Computed values

transition-state theory on rev-vdW-DF2//r²SCAN+rVV10 (no better than guessing on published processes) predicts that the initial uptake of Mo(CO)6 after the inhibitor acetic acid (100 Pa; a layer with a one-molecule gap in each cell wherever it stays) on bare W(110) versus amorphous Si3N4 with 4.3 NH2 and 4.3 NH per nm² (precursor pressure of 10 Pa) (remark: this method missed its lab check on sticking probabilities; first steps on ideal surfaces, not a film's selectivity; one patch of a glass that a learned potential made; the slab has a lower form; this approach missed its lab check on selectivity; uptake on W(110) may be too low) has a base-10 logarithm of the uptake rate on W(110) relative to Si3N4 at 150 °C of -14.7, a base-10 logarithm of the uptake rate on W(110) relative to Si3N4 at 250 °C of -12.5 and a base-10 logarithm of the uptake rate on W(110) relative to Si3N4 at 350 °C of -10.9.